First-principles data

* the reaction Al(CH3CH(CH2)CH3)(dmap)* → Al(dmap)* + CH3CH(CH2)CH3* on Al-terminated Ni2Al3(10-11), dmap: 1-dimethylamino-2-propoxide: harmonic transition-state theory on optB88-vdW//rev-vdW-DF2 (remark: the same calculation in rev-vdW-DF2 missed its lab check on barriers) log10 of the rate constant of the forward reaction in s⁻¹ at 200 °C 1.0, log10 of the rate constant of the forward reaction in s⁻¹ at 300 °C 3.0, log10 of the rate constant of the forward reaction in s⁻¹ at 400 °C 4.5, lg(k_rev/s⁻¹) at 300 °C, site-normalised, unit coverages 2.5
* Al(N(CH3)2)F(ads) → Al(N(CH3)2)(ads) + F(ads) on D0₂₃ ZrAl3(110) (Al-terminated): harmonic transition-state theory on RPBE//rev-vdW-DF2 log10 of the rate constant of the forward reaction in s⁻¹ at 200 °C 5.2, log10 of the rate constant of the forward reaction in s⁻¹ at 300 °C 6.5, log10 of the rate constant of the forward reaction in s⁻¹ at 400 °C 7.4, lg(k_rev/s⁻¹) at 300 °C, site-normalised, unit coverages 11.2
* the reaction Rh(EtCp)(CO)2* → Rh(EtCp)(CO)* + CO* on Rh(111) precovered with 5.7 NH per nm², 1.57 nm² cell: harmonic transition-state theory on RPBE//rev-vdW-DF2 (remark: may be too fast, as any rise to the separated fragments isn't counted) log10 of the rate constant of the forward reaction in s⁻¹ at 200 °C 10.8, log10 of the rate constant of the forward reaction in s⁻¹ at 300 °C 11.2, log10 of the rate constant of the forward reaction in s⁻¹ at 400 °C 11.4, log10 of the reactive sticking coefficient at 300 °C, neglecting site blocking by the layer -7.1
* reaction Al(CH3CH(CH2)CH3)3* → Al(CH3CH(CH2)CH3)2* + CH3CH(CH2)CH3* on Al-terminated RuAl(100) precovered with 1.9 tmm per nm², 1.61 nm² cell, tmm: trimethylenemethane: harmonic transition-state theory on optB88-vdW//rev-vdW-DF2 (remark: the same calculation in rev-vdW-DF2 missed its lab check on clean surfaces' barriers; may be too fast, as any rise to the separated fragments isn't counted) log10 of the rate constant of the forward reaction in s⁻¹ at 200 °C 2.9, log10 of the rate constant of the forward reaction in s⁻¹ at 300 °C 4.4, log10 of the rate constant of the forward reaction in s⁻¹ at 400 °C 5.5
* SiH3N(CH3)2(ads) → SiH2N(CH3)2(ads) + H(ads) on Si-terminated Mo3Si(110), N(CH3)2-precovered at 3.7 nm⁻², slab area 1.35 × 10⁻¹⁴ cm² per cell: harmonic transition-state theory on rev-vdW-DF2 (remark: this method missed its lab check on clean surfaces' barriers; the layer rearranges into a higher form than its reference, and a lower one may exist; the search may have missed a lower arrangement of the layer; may be too fast, as any rise to the separated fragments isn't counted) log10 of the rate constant of the forward reaction in s⁻¹ at 200 °C 11.9, log10 of the rate constant of the forward reaction in s⁻¹ at 300 °C 12.2, log10 of the rate constant of the forward reaction in s⁻¹ at 400 °C 12.4
* surface reaction Si3H8* → SiH3SiH2SiH2* + H* on silicon-terminated CoSi2(111) precovered with 3.4 acac/nm², 1.49 nm² cell, acac: acetylacetonate: harmonic transition-state theory on r²SCAN+rVV10//rev-vdW-DF2 (remark: the same calculation in rev-vdW-DF2 missed its lab check on clean surfaces' barriers; the layer has a lower arrangement that the search missed) log10 of the rate constant of the forward reaction in s⁻¹ at 200 °C -0.8, log10 of the rate constant of the forward reaction in s⁻¹ at 300 °C 1.3, log10 of the rate constant of the forward reaction in s⁻¹ at 400 °C 2.8, log10 of the reactive sticking coefficient at 300 °C, neglecting site blocking by the layer -12.4
* SiH2I2* → SiHI2* + H* on the Si-terminated Mo5Si3(110) surface: harmonic transition-state theory on optB88-vdW//rev-vdW-DF2 (remark: the same calculation in rev-vdW-DF2 missed its lab check on barriers; it probably has a faster way to split; further bonds break past the saddle) log10 of the rate constant of the forward reaction in s⁻¹ at 200 °C 4.8, log10 of the rate constant of the forward reaction in s⁻¹ at 300 °C 6.2, log10 of the rate constant of the forward reaction in s⁻¹ at 400 °C 7.3, lg(k_rev/s⁻¹) at 300 °C, site-normalised, unit coverages 2.1, log₁₀ of the surface reaction probability per collision from the gas phase at 300 °C 0.0
* the reaction SiClF* → SiCl* + F* on Si-terminated ZrSi2(021) (axes c < a < b): harmonic transition-state theory on r²SCAN+rVV10//rev-vdW-DF2 (remark: the same calculation in rev-vdW-DF2 missed its lab check on barriers) log10 of the rate constant of the forward reaction in s⁻¹ at 200 °C 4.7, log10 of the rate constant of the forward reaction in s⁻¹ at 300 °C 6.1, log10 of the rate constant of the forward reaction in s⁻¹ at 400 °C 7.1, lg(k_rev/s⁻¹) at 300 °C, site-normalised, unit coverages 3.2
* MoSi2(110) surface step SiFI3(a) → SiI3(a) + F(a) (tetragonal phase, Mo/Si-terminated): harmonic transition-state theory on rev-vdW-DF2 (remark: this method missed its lab check on barriers; the saddle has no imaginary mode on a rigid slab; it probably has a faster way to split; an earlier saddle may be higher) log10 of the rate constant of the forward reaction in s⁻¹ at 200 °C 6.3, log10 of the rate constant of the forward reaction in s⁻¹ at 300 °C 7.5, log10 of the rate constant of the forward reaction in s⁻¹ at 400 °C 8.3, lg(k_rev/s⁻¹) at 300 °C, site-normalised, unit coverages 9.3, log₁₀ of the surface reaction probability per collision from the gas phase at 300 °C 0.0
* reaction RuO(PhEt)* → RuO* + PhEt* on Ru(10-11), PhEt: ethylbenzene: harmonic transition-state theory on RPBE//rev-vdW-DF2 (remark: an adsorbate's ring lies on the surface, and has nearly left its metal) log10 of the rate constant of the forward reaction in s⁻¹ at 200 °C 11.5, log10 of the rate constant of the forward reaction in s⁻¹ at 300 °C 11.8, log10 of the rate constant of the forward reaction in s⁻¹ at 400 °C 11.9
* the reaction Ni(tmeda)Cl2* → Ni(CH3N(CH3)CH2CHN(CH3)CH3)Cl2* + H* on Ni(111), tmeda: tetramethylethylenediamine: harmonic transition-state theory on rev-vdW-DF2 (remark: this method missed its lab check on barriers; the barrier may be far too high, as the path may not begin at the reactant's lowest pose; it probably has a faster way to split; only an estimate, as no saddle converged) log10 of the rate constant of the forward reaction in s⁻¹ at 200 °C -1.5, log10 of the rate constant of the forward reaction in s⁻¹ at 300 °C 0.9, log10 of the rate constant of the forward reaction in s⁻¹ at 400 °C 2.6, lg(k_rev/s⁻¹) at 300 °C, site-normalised, unit coverages -6.2, log₁₀ of the surface reaction probability per collision from the gas phase at 300 °C 0.0
* surface reaction cyclo[CH2CH2CH2CH2CH2CH2](ads) → cyclo[CH2CH2CH2CH2CH2CH](ads) + H(ads) on Ti5Si3(0001) with mixed Si/Ti termination: harmonic transition-state theory on RPBE//rev-vdW-DF2 (remark: the program warned about an electronic state; the reactant is unbound in this method, so this means little) log10 of the rate constant of the forward reaction in s⁻¹ at 200 °C 4.5, log10 of the rate constant of the forward reaction in s⁻¹ at 300 °C 5.8, log10 of the rate constant of the forward reaction in s⁻¹ at 400 °C 6.7
* elementary step Mo(PF3)4* → Mo(PF3)3* + PF3* on the Mo/N termination of β-Mo2N(001): harmonic transition-state theory on optB88-vdW//rev-vdW-DF2 (remark: the same calculation in rev-vdW-DF2 missed its lab check on barriers) log10 of the rate constant of the forward reaction in s⁻¹ at 200 °C 12.5, log10 of the rate constant of the forward reaction in s⁻¹ at 300 °C 12.6, log10 of the rate constant of the forward reaction in s⁻¹ at 400 °C 12.7, lg(k_rev/s⁻¹) at 300 °C, site-normalised, unit coverages 10.9
* the reaction Sc(cyclo[C(CH2)CHCHCHCH])(MeCp)* → Sc(MeCp)* + cyclo[C(CH2)CHCHCHCH]* on Sc/Si-terminated ScSi(010) (axes c < a < b): harmonic transition-state theory on optB88-vdW//rev-vdW-DF2 (remark: the same calculation in rev-vdW-DF2 missed its lab check on barriers; DFT didn't follow the whole path) log10 of the rate constant of the forward reaction in s⁻¹ at 200 °C -2.4, log10 of the rate constant of the forward reaction in s⁻¹ at 300 °C 0.5, log10 of the rate constant of the forward reaction in s⁻¹ at 400 °C 2.5, lg(k_rev/s⁻¹) at 300 °C, site-normalised, unit coverages 6.3
* SiHN(CH3)2* → N(CH3)2* + SiH* step on the Ni/Si-terminated NiSi(010) slab (bulk axes ordered b < a < c): harmonic transition-state theory on r²SCAN+rVV10//rev-vdW-DF2 (remark: the same calculation in rev-vdW-DF2 missed its lab check on barriers) log10 of the rate constant of the forward reaction in s⁻¹ at 200 °C 10.0, log10 of the rate constant of the forward reaction in s⁻¹ at 300 °C 10.6, log10 of the rate constant of the forward reaction in s⁻¹ at 400 °C 11.1, lg(k_rev/s⁻¹) at 300 °C, site-normalised, unit coverages 11.5
* reaction AlH3(N(CH3)3)* → AlH3* + N(CH3)3* on Al/Ni-terminated NiAl(110) precovered with 0.6 iPr-amd per nm², 1.64 nm² cell, iPr-amd: N,N'-diisopropylacetamidinate: harmonic transition-state theory on optB88-vdW//rev-vdW-DF2 (remark: the same calculation in rev-vdW-DF2 missed its lab check on clean surfaces' barriers; only an estimate, as no saddle converged; may be too fast, as any rise to the separated fragments isn't counted) log10 of the rate constant of the forward reaction in s⁻¹ at 200 °C 6.8, log10 of the rate constant of the forward reaction in s⁻¹ at 300 °C 7.9, log10 of the rate constant of the forward reaction in s⁻¹ at 400 °C 8.6, log10 of the reactive sticking coefficient at 300 °C, neglecting site blocking by the layer 0.0